Computed values

monolayer HfS2 on Pt(100) was studied in r²SCAN+rVV10 (remark: the sheet didn't stay whole), where its work of separation without relaxation equals 1.857 J/m², its out-of-plane spacing between the 2D layer and the electrode equals 2.118 Å, its work function Φ of the contact equals 5.820 eV and its change in vacuum level upon adsorption of the 2D material equals -0.565 eV.
Within r²SCAN+rVV10 with HSE06 band edges, a hexagonal BaAgSb(10-10)/wolframite NiWO4(010) stack is found to have a VBO (BaAgSb − NiWO4) of 3.45 eV and a CBO (BaAgSb − NiWO4) of -0.09 eV.
Within r²SCAN+rVV10 with HSE06 band edges, Fd-3m LaRh2(100) on P4/nmm Ba2OTe(001) (remark: this method failed a lab check: a barrier's change between two metals on one substrate) is found to have an n-type barrier height of 0.35 eV and a p-type barrier height of 2.06 eV.
Within r²SCAN+rVV10, 1L-Sb2Te3 on a PdBi2 electrode is found to have a work of separation without relaxation of 0.373 J/m², an out-of-plane spacing between the 2D layer and the electrode of 3.391 Å, a work function Φ of the contact of 3.831 eV and a change in vacuum level upon adsorption of the 2D material of 0.396 eV.
fluorite CaF2(110) covered by hexagonal MgB2(10-11) was studied in r²SCAN+rVV10 (remark: this method failed a lab check: work of separation), where its separation work equals 0.60 J/m².
Within r2SCAN, amorphous SiO2/largely crystalline HfO2 with an oxide layer of 75% B and 25% Ti (remark: a learned potential made the glass) is found to have a ΔVt of -0.088 V, a change in thickness on adding the layer of 2.244 Å and an excess energy per cation over the crystalline oxide of 0.106 eV.
Ga_Si substitutional impurity at the NiSi(212)∥Si(001) interface (impurity sheet density 1.69×10¹⁴ cm⁻²) was studied in HSE06 (remark: the contact is strongly strained; this method puts another site lower; an idealized interface; the same calculation in r2SCAN failed its lab check), where its segregation energy from bulk Si equals -1.21 eV, its segregation energy from bulk NiSi equals -0.26 eV and its energy to move the dopant from the silicon interior to the NiSi interior equals -0.94 eV.
a ScPd/ZnO(0001) Schottky contact was studied in r2SCAN, where its areal energy density of the interface equals -4.00 J/m².
a Cu(001)/Si-terminated 312 MAX-type Ti3SiC2(0001) stack was studied in r²SCAN+rVV10, where its ideal work of separation (W_sep) equals 3.76 J/m², its adhesion energy Wad (capped at twice the metal's surface energy) equals 3.76 J/m², its equilibrium wetting angle θeq equals 30 degrees and its vertical distance across the interface equals 1.69 Å.
Within r2SCAN, crystalline NbW/Al2O3, interfacial oxygen 7 nm⁻² (remark: a learned potential made the glass; this method failed its lab check) is found to have an effective work function (EWF) of 4.559 eV.
Within r²SCAN+rVV10, tetragonal AgInSe2(103) covered by chalcopyrite AgGaTe2(103), lattice match 3 is found to have a separation work of 1.12 J/m², a minimum film–substrate interatomic distance of 2.43 Å and an interface dipole potential step of -0.59 eV.
crystalline HfTa on amorphous Al2O3 with 7 O/nm² between them was studied in r²SCAN with HSE06 band edges (remark: a learned potential made the glass; doubtful), where its p-type barrier height equals 4.704 eV.
cubic RbHgF3(100) covered by SiO2(001) [P41212] was studied in r²SCAN+rVV10, where its separation work equals 0.79 J/m², its shortest distance across the interface equals 1.60 Å and its interface dipole barrier equals 0.66 eV.
the InGaSb (In content 81.25%)/InAsSb (Sb content 75%) heterojunction, pseudomorphic on InAs0.25Sb0.75(001) was studied in HSE06 + spin-orbit coupling (remark: a layer has next to no gap), where its CBO (InAs0.25Sb0.75 − In0.8125Ga0.1875Sb) equals -0.265 eV, its VBO (In0.8125Ga0.1875Sb − InAs0.25Sb0.75) equals 0.115 eV, its calculated energy gap of In0.8125Ga0.1875Sb equals 0.099 eV and its calculated energy gap of InAs0.25Sb0.75 equals -0.051 eV.
Pt on Cd2SeTe(001) was studied in r2SCAN, where its areal energy density of the interface equals 0.45 J/m².
Within r²SCAN with HSE06 band edges, a PdCu3/β-Ga2O3(001) Schottky contact (remark: this method failed its lab check) is found to have an n-type barrier height of 1.50 eV and a p-type barrier height of 2.68 eV.
Within HSE06 + spin-orbit coupling, the Al0.5625Ga0.4375As0.9375P0.0625/GaAs heterojunction, pseudomorphic on GaAs(001) is found to have a CBO (GaAs − Al0.5625Ga0.4375As0.9375P0.0625) of -0.298 eV, a VBO (Al0.5625Ga0.4375As0.9375P0.0625 − GaAs) of -0.354 eV, a calculated energy gap of Al0.5625Ga0.4375As0.9375P0.0625 of 1.956 eV and a calculated energy gap of GaAs of 1.304 eV.
trigonal Pr2O3(0001) covered by cubic RuAl(110) was studied in r²SCAN+rVV10, where its shortest distance across the interface equals 1.88 Å and its interface dipole barrier equals 1.64 eV.
a VB/CdZnTe2(001) Schottky contact was studied in r²SCAN with HSE06 band edges (remark: this method failed its lab check), where its n-type barrier height equals 0.53 eV and its p-type barrier height equals 0.95 eV.
an ErAs/AlGaAs2(001) Schottky contact was studied in r²SCAN with HSE06 band edges (remark: this method failed a lab check: a barrier's change between two contacts on one III–V crystal; this method failed a lab check: a barrier's change between two nitrides or other such compounds on Si or Ge; 4f levels left out), where its n-type barrier height equals 1.34 eV and its p-type barrier height equals 0.40 eV.
an Os/ZnO(0001) Schottky contact was studied in r²SCAN with HSE06 band edges (remark: this method failed its lab check), where its n-type barrier height equals 0.91 eV and its p-type barrier height equals 1.59 eV.
a Cu(001)/rutile-type IrO2(100) stack was studied in r²SCAN+rVV10, where its ideal work of separation (W_sep) equals 2.63 J/m², its adhesion energy Wad (capped at twice the metal's surface energy) equals 2.63 J/m², its equilibrium wetting angle θeq equals 72 degrees and its vertical distance across the interface equals 1.50 Å.
Within r²SCAN+rVV10, BL Sb2SeS2 is found to have a normal stiffness of 40.7 GPa/nm, a shear-mode force constant per unit area of 14.5 GPa/nm and a vdW gap between facing atomic planes of 2.791 Å.
an Y3Si5/Si(110) Schottky contact, with Ti segregation was studied in r2SCAN, where its areal energy density of the interface equals 0.59 J/m².
Within r²SCAN+rVV10, Pnma GeSe(100) on C2/m Ga4GeO8(20-1) is found to have a separation work of 0.25 J/m², a shortest distance across the interface of 2.61 Å and an interface dipole barrier of -0.78 eV.
Within r²SCAN+rVV10 with HSE06 band edges, Bi(0001) on CaO(110) (rock salt structure) is found to have an n-type barrier height of 2.32 eV.
a Nb(110)/orthorhombic perovskite-type YAlO3(100) stack was studied in r²SCAN+rVV10 with HSE06 band edges, where its n-type barrier height equals 2.53 eV.
fluorite-type NiSi2(110) covered by rhombohedral LiTaO3(11-20) was studied in r²SCAN+rVV10 (remark: carriers leaked into the film; it rests on a soft mode; an idealized interface; this method failed its lab check), where its inverse interface capacitance 1/Ci (ions relaxed) equals 0.5 m²/F and its ΔEOT (relaxed ions) equals 0.2 Å.
Zn in Mo at 500 K was studied in r2SCAN, where its free energy of solute segregation to grain boundaries equals -0.579 eV, its strongest segregation energy equals -0.955 eV and its volume misfit of the solute atom equals -1.741 Å³.
Within r²SCAN with HSE06 band edges, a VB/c-BN(001) Schottky contact (remark: this method failed its lab check) is found to have an n-type barrier height of 2.85 eV and a p-type barrier height of 2.93 eV.
Within r²SCAN+rVV10, monoclinic MgMoO4(110) covered by hexagonal AuSn(10-10) is found to have a shortest distance across the interface of 2.36 Å and an interface dipole barrier of 0.54 eV.
Within r²SCAN with HSE06 band edges, a VP4/Si(111) Schottky contact (remark: this method failed its lab check) is found to have an n-type barrier height of 0.26 eV and a p-type barrier height of 0.86 eV.